Calculated properties

amorphous-phase InGaZnO4, reaction Ga-O + H2 → Ga-H + H-O of one molecule with one Ga-O bond, one scissile bond of 1.84 Å chosen for a low-energy product, 4 O around the attacked Ga, 2 Ga and 1 Zn around the leaving O at 89° and 96° to the scissile bond / r2SCAN+rVV10 (remark: a learned potential made the glass; reducing the cations instead may be far more favourable; leaves out any barrier to the bond's final parting) / zero-point correction to the transition-state energy (relative to the free gas and the empty glass): 0.09 eV
NH2* dissociation to NH* + H* on Si-terminated PtSi(011) (cell axes ordered b < a < c) / harmonic transition-state theory on optB88-vdW//rev-vdW-DF2 (remark: the same calculation in rev-vdW-DF2 missed its lab check on barriers) / log10 of the forward rate constant in s⁻¹ (200 °C): -6.0 / log10 of the forward rate constant in s⁻¹ (300 °C): -2.7 / log10 of the forward rate constant in s⁻¹ (400 °C): -0.5
α-quartz SiO2 [No. 154], Pb_Si defect, charge +1, spin 1/2, about C1 symmetry, nucleus: O with 2 Si at 1.59 to 1.64 Å, 2.49 Å from the atom with the most spin / HSE06 (remark: HSE06, which gave the structure, may spread the hole too far) / principal ¹⁷O hyperfine value (smallest in size): 10.7 MHz / principal ¹⁷O hyperfine value (middle in size): 11.0 MHz / principal ¹⁷O hyperfine value (largest in size): -34.5 MHz / core-polarization part of the isotropic ¹⁷O hyperfine coupling: 12.5 MHz
HfO2(001) (monoclinic phase, bare surface), etch step *HfBr2 + HBr(g) → *HfBr2-Br + H (on 1 O) (HBr splitting its H-Br bond; once the site has reacted with 2 HBr), A = 1.06 nm² per surface cell / ωB97M-V//r2SCAN+rVV10 (remark: not checked against measurements; other bonds change too; the product isn't quite the equation's; the surface is metastable, as it has a lower form) / reverse barrier: 1.29 eV
bare Ru(0001), reaction RuO4 → RuO3* + O* at a full inhibitor layer of acetic acid (bound by AcOH → C2H3O2* + ½ H2; 7.6 per nm²), less one molecule per cell,, 1.57 nm² cell / rev-vdW-DF2//r2SCAN+rVV10 (remark: not checked against measurements; its electronic state is in doubt) / activation barrier (from the adsorbed state): 0.70 eV
bare Mo(110), reaction [C2H5S]* + MoCl5 → Cl* + [C2H5S]MoCl4 at a full inhibitor layer of ethanethiol (bound by EtSH → C2H5S* + ½ H2; 5.9 per nm²), 1.54 nm² cell, gas at 10 Pa / transition-state theory on rev-vdW-DF2//r2SCAN+rVV10 (remark: not checked against measurements; each molecule is taken to wait as the bound ion; from a constrained structure, not a true saddle; the adsorbed precursor is ionized, so this holds only at about one per cell; the products lie above the transition state; the top may be a constrained point on the way into the layer; with estimated vibrations) / Arrhenius activation energy of the reaction from the adsorbed state (400 °C): 1.62 eV / log10 of the rate constant of the reaction from the adsorbed state in s⁻¹ (400 °C): 0.2
Si, C_i defect, q = +1, S = 1/2, n_def = 1 × 10²⁰ cm⁻³, no scattering by free electrons or holes / PBEsol (partly with r2SCAN force constants) + T-matrix and Boltzmann transport (remark: the same calculation in r2SCAN missed its lab check on dopants that give free carriers; leaves out scattering by the defect's spin or reorientation; from a small supercell, whose images affect the defect strongly) / reduction of the lattice thermal conductivity at 300 K: 55 % / added thermal resistivity at 300 K: 9.3 m K/kW
parallel bilayer of MoSe2 on WSe2 in AbA AbA stacking, stacking written from the bottom layer up, anion sites capitalized, lattice mismatch fully accommodated by strain / HSE06-D3(BJ) on r2SCAN+rVV10 geometries (remark: not checked against measurements; sensitive to the layer spacing, which this method didn't relax) / energy relative to AbA BcB stacking: 139.33 meV per unit cell